orthorhombic PaScS3 in Cmcm
functional: r²SCAN
ΔE_hull: 0.0 meV atom⁻¹
cohesive energy per atom: 5.91 eV/atom
crystallographic density D_x: 5.89 g/cm³
formation enthalpy with spin-orbit coupling: -2.052 eV/atom

monoclinic AgCa3Sr in Cm
functional: r²SCAN
stiffness matrix element C11: 31.7 GPa
stiffness matrix element C12: 16.5 GPa
stiffness matrix element C13: 12.9 GPa
stiffness matrix element C22: 29.0 GPa
stiffness matrix element C23: 17.3 GPa
stiffness matrix element C33: 26.6 GPa